Si$_{8}$Ge$_{3}$C$_{3}$Sn$_{2}$ (Pm, No. 6) by r2SCAN => density of states within about 0.4 eV of the Fermi level 0.100 states/eV per atom, energy of mixing from Si4C3Sn and Si4Ge3Sn in the R3m structure 172.2 meV/atom
PdNi$_{6}$ (I4/mmm, No. 139), point defect Au$_{Ni}$ (site 2 of 3), 1 in 30 by PET-OMat-S (machine-learned potential) => substitution energy 0.37 eV
Ga$_{4}$Al$_{2}$PSb$_{5}$ (P3m1, No. 156), point defect Mg$_{Ga}$ (site 4 of 4), 1 in 12 by r2SCAN => substitution energy 0.18 eV
Ca2BiAs (P4/mmm), (110) surface, 12.5 Å film by PBEsol => calculated band gap 0.00 eV
Sc$_{6}$MnGa$_{5}$ (Immm, No. 71), point defect Lu$_{Sc}$ (next to 6 Ga, 2 Mn and 6 Sc), 1 in 12 by SG4 => density of states within about 0.4 eV of the Fermi level 0.434 states/eV per atom
Ti$_{2}$FeCoSb$_{2}$ (11$\bar{2}$0) (R3m, No. 160), 8.2 Å film by r2SCAN => largest spin moment on one atom 3.011 μB
Hf$_{2}$TiS$_{4}$Se$_{2}$ (P$\bar{3}$m1, No. 164), point defect As$_{Se}$, 1 in 8 by r2SCAN+D3(BJ) (remark: doubtful) => substitution energy 2.31 eV
Ba2Au3AgGa4 (P-4m2), neutral Ba vacancy, 30-atom cell, from the pure elements by r2SCAN => formation energy 3.33 eV
BeZnS$_{2}$ (100) (Pna2$_{1}$, No. 33), 9.3 Å film by SCAN+rVV10 => ionization energy 6.49 eV
Pt$_{4}$AgCu$_{5}$, (101)-oriented slab, about 8 Å thick ({501} on the underlying tetragonal axes), with Co for the outermost Cu by PBEsol => mean distance to the nearest neighbour 2.521 Å, height between the outermost atoms 7.616 Å, distance from a replaced site to the nearest atom of the rest of the film 2.410 Å
MnCo$_{4}$ (110) (I4/m, No. 87), 11.6 Å film by r2SCAN+rVV10 => net magnetic moment 2.20 μB/atom
L12 TaIr$_{3}$ (Pm$\bar{3}$m, No. 221), point defect W$_{Ta}$, 1 in 8 by HSE06 => density of states within about 0.4 eV of the Fermi level 0.225 states/eV per atom
Mg2Cd2S3Te (P3m1), (11-20) surface, 6.3 Å film by sX-LDA => calculated band gap 2.38 eV
Mg$_{2}$ZnO$_{3}$ (010) (Cmmm, No. 65), 19.1 Å film by WC => ionization energy 4.49 eV
Ru$_{3}$Co (10$\bar{1}$0) (P6$_{3}$/mmc, No. 194), 9.1 Å film by r2SCAN (remark: doubtful) => work function 4.81 eV
MgHfN$_{2}$ (10$\bar{1}$0) (R$\bar{3}$m, No. 166), 3.7 Å film by PBEsol => mean distance to the nearest neighbour 2.029 Å, distance between the film's outermost nuclei 3.379 Å, shortest distance between two atoms 1.998 Å
Mg$_{5}$InY$_{8}$Ga$_{2}$ (I4mm, No. 107), far pair by PET-OMAD-S (machine-learned potential) => interaction energy of the pair (negative for attraction) -0.002 eV
SrLaTi$_{2}$O$_{6}$ (Pmn2$_{1}$, No. 31), point defect C$_{O}$ (site 3 of 4), 1 in 24 by PBEsol => density of states within about 0.4 eV of the Fermi level 0.207 states/eV per atom
Sc$_{4}$Ir$_{2}$In (R$\bar{3}$m, No. 166) by r2SCAN => density of states within about 0.4 eV of the Fermi level 0.522 states/eV per atom
3R beta-CuCNS (R3m, No. 160), point defect Ti$_{Cu}$, 1 in 16 by r2SCAN => substitution energy 0.38 eV
ordered InP$_{0.125}$As$_{0.75}$Sb$_{0.125}$ (Fmm2, No. 42), point defect Sb$_{As}^{0}$ (site 2 of 2), 32-atom cell by SOGGA11-X => calculated widest gap near the Fermi level 1.992 eV, calculated gap between filled and empty levels 1.992 eV
ZnBr$_{2}$ (110) (I$\bar{4}$2d, No. 122), 6.1 Å film by PBEsol => surface energy 0.23 J/m2
Ge$_{2}$SbS$_{3}$ (P2$_{1}$/m, No. 11) by PET-OMat-S (machine-learned potential) (remark: doubtful: it includes the strain energy of another functional's geometry) => formation energy -0.14 eV/atom
Co4PtNi8 (C2/m), (100) surface, 11.7 Å film by PBEsol => surface energy 2.79 J/m2